Crystal	System	Functional	Remark	(-1/-2) charge transition level above the a-Si₃N₄ VBM [eV]
near-interface V_O in a SiO₂/Si₃N₄ stack	site in the amorphous SiO₂ film, 4.1 Å off interface 2, CN = 2 (Si)	r2SCAN	one site in one model; includes a wider rearrangement of the stack; not converged with the cell's size; the same calculation in HSE06 missed its lab check	2.75